[a hydrogen-like model (on r2SCAN+rVV10's band mass)] beta-BiKSe2, Sr on the Bi site (Sr_Bi) (remark: a hydrogen-like estimate): defect's acceptor level, above the valence-band top = 0.03 eV, defect's deepest level, from the nearer band edge = 0.03 eV
[r2SCAN+rVV10] LuOs2Si2 (I4/mmm): formation energy = -0.73 eV per atom
[PBE] Σ5(210) symmetric tilt grain boundary of Al with segregated Ga and Ni: boundary energy = 0.096 J/m², segregation energy = -0.482 eV per solute, boundary expansion = 1.07 Å
[HSE (33% exact exchange) defect and phase energies in mass action] ZnTe, doped with 10^19 cm⁻³ P, grown at 1000 °C with anion share 0.3: supersaturation = -0.284 eV